Simulation summary

ordered Ga0.25Al0.75N (Pm) by DD-RSH-CAM with spin-orbit coupling -> calculated lowest direct band-to-band transition energy minus band gap in DD-RSH-CAM 0.00 eV
NaMgBO3 (C2/c) by DFT-HSE06 -> calculated energy gap 5.70 eV
TlBiP2S6 (P2_1), (10-1) surface plane by r²SCAN+rVV10 -> ionisation energy 6.15 eV
CsZnP (P63/mmc) by DFT-r2SCAN -> modulus of rigidity (G) 26 GPa, modulus of elasticity 65 GPa
MgGaAl (Pnma), (001) surface by DFT-r2SCAN -> γ_surf 0.86 J m⁻²
Y5Ge3 (P63/mcm), (10-11) surface by r²SCAN+rVV10 -> E_vac − EF 3.15 eV
La3In2 (Immm), (112) surface plane by DFT-r2SCAN -> E_vac − EF 3.09 eV
ZrNb3C (Pnma) by DFT (LDA) -> modulus of rigidity (G) 85 GPa, modulus of elasticity 222 GPa
NaSrAs (P-62m), (10-11) surface plane by DFT-r2SCAN (remark: may be polar) -> γ_surf 0.68 J m⁻²
ordered Hg0.2Cd0.8Te (I-4m2), (001) surface plane by r²SCAN+rVV10 (remark: may be polar) -> γ_surf 1.08 J m⁻²
tetragonal MgF2 by DFT-r2SCAN -> elongation of the equilibrium morphology 1.101, equilibrium crystal shape (ECS) flatness 1, dominant facet family's share of the equilibrium crystal shape (ECS) area 46 %, surface energy weighted by Wulff facet area fractions 0.85 J m⁻², formation energy E_f of 5 nm NPs -3.760 eV/atom, sphericity of the equilibrium crystal shape 0.92
AcPdSi3 (I4mm) by DFT-r2SCAN -> crystallographic density Dx 7.18 g/cm3, energy above the convex hull of competing phases -8 meV atom⁻¹, cohesive energy of the solid 5.00 eV/atom, DOS at the Fermi level 0.23 per eV per atom